First-principles data

Sr3RuC4(010) surface (C2/m), 5.6 Å thick film; r²SCAN+SOC; calculated VBM–CBM gap 0.00 eV
SrCaHgAs2 (Cmc21); r²SCAN+SOC (remark: doubtful: it includes the strain energy of another functional's geometry); formation enthalpy -1.10 eV per atom
Y3RhPd2InSn2 (Amm2); HISS; D(E) averaged from about 0.2 eV below to about 0.2 eV above EF 0.350 states/eV per atom
Al2Se3 (Cmc21); HSE06+D3(BJ); hole effective mass (harmonic mean over directions) 0.632 m0; modulus of rigidity (Hill average) 24.88 GPa; Hill-averaged Young's modulus 63.23 GPa; Poisson's ratio (Hill) 0.271
TiSnS4(010) surface (P21/c), 9.2 Å thick film; HISS; E_vac − E_CBM 4.86 eV
Pd4BiAs3 (Imm2), (010) surface, 12.0 Å film; PBEsol; surface energy γ 1.16 J m-2
SrRuO3 (R-3c), neutral O-site vacancy (VO), 30-atom supercell, elemental reference states; PBEsol (remark: doubtful); defect formation energy 3.60 eV
Sc3GeTe2 (Fddd); PBEsol; bulk modulus 73 GPa
Sr2CaO3 (Fddd), Na incorporated on the Ca sublattice (NaCa), 1 out of 4; r2SCAN; substitutional energy 4.73 eV
Mg2Ge2P3Sb (C2); PBEsol; atomic volume 23.9 Å3/atom
Cd2Nb2O7 (C2/m); HSE06; median photon energy hν for optical transitions 9.056 eV
Fr2PtH2(100) surface (I4/mmm), 8.8 Å thick film; r2SCAN; E_vac − E_CBM 1.22 eV
Cu4Al3 (R-3); LDA; D(E) averaged from about 0.4 eV below to about 0.4 eV above EF 0.198 states/eV per atom
CdHg3S3Se (R3m), Al incorporated on the Hg sublattice (AlHg) (next to 1 S and 3 Se), 1 out of 12; PBEsol; calculated HOMO-LUMO gap 0.000 eV
Cd3SSe2 (P3m1), neutral Se-site vacancy (VSe) (site 1 of 4), 36-atom supercell, elemental reference states; LDA (remark: doubtful: it includes the strain energy of another functional's geometry); defect formation energy 3.35 eV
CsKZnSn (Ama2), neutral Cs vacancy, 32-atom cell, from the pure elements; SevenNet-l3i5 (machine-learned potential); defect formation energy 0.31 eV